- MgO/ZnO superlattice (rock salt, (110) orientation), 2 and 2 cation planes in turn, stress-free, space group Pmmn: r²SCAN+rVV10 (remark: not checked against measurements) share of O in the valence band edge 0.72, share of Zn in the valence band edge 0.28, share of O in the conduction band edge 0.44, share of Zn in the conduction band edge 0.43, share of Mg in the conduction band edge 0.12
- perovskite KTaO3:Na (4 Na_K per 8 f.u.), one quasi-random cell, stress-free, space group Pmm2: r²SCAN+rVV10 (remark: not checked against measurements; functionals give different space groups) share of O in the valence band edge 1, share of Ta in the conduction band edge 0.95
- BaZrO3 in the perovskite structure with 1 vacant Zr site and 2 vacant O sites for every 8 formula units, lowest-energy configuration found, zero stress, space group Pm: r²SCAN+rVV10 (remark: not checked against measurements) share of O in the valence band edge 0.94, share of Zr in the valence band edge 0.05, share of O in the conduction band edge 0.37, share of Ba in the conduction band edge 0.32, share of Zr in the conduction band edge 0.31
- (Na, Ta) co-substituted perovskite CaTiO3 (1 Na on Ca sites and 1 Ta on Ti sites per 8 formula units), single stress-free SQS cell, P1: r²SCAN+rVV10 (remark: not checked against measurements) share of O in the valence band edge 0.95, share of Ti in the conduction band edge 0.91, share of O in the conduction band edge 0.05
- TiO2:In,Mo (rutile, 2 In_Ti + 1 Mo_Ti in 16 f.u.), lowest-energy config. found, stress σ = 0, s.g. P1: r²SCAN+rVV10 (remark: not checked against measurements; the rutile cell can't hold a distortion that may lower it) share of O in the valence band edge 0.98, share of Mo in the conduction band edge 0.45, share of Ti in the conduction band edge 0.33, share of O in the conduction band edge 0.21